At the MS2 level, the (110) surface of tantalum niobium tungsten carbide (TaNbWC3) (I4mm, no. 107) (6.6 Å thick layer) (remark: doubtful: it includes the strain energy of another functional's geometry) shows a surface energy γ of 1.56 J/m².
According to MACE-MPA-0 (machine-learned potential), the (100) surface of nickel indium antimonide (Ni2InSb) (Pmn21, no. 31) (5.7 Å thick layer) has a surface energy γ of 0.95 J/m².
At the PET-OMat-S (machine-learned potential) level, the (0001) surface of hcp ruthenium metal (P63/mmc, no. 194) (10.7 Å thick layer) shows a surface energy γ of 2.45 J/m².
At the GGA-PBE level, the (010) surface of Ba3Al2Si2 (Immm) (10.0 Å film) (remark: doubtful: it includes the strain energy of another functional's geometry) shows a surface energy γ of 0.83 J/m².